First-principles data

- GaSb [P4/mmm], (110) surface, 11.6 Å film: PBEsol+D3(BJ) theoretical bandgap energy 0.00 eV; vs expt.: bulk GaSb (cubic, F-43m): band gap = 0.7 eV (300 K)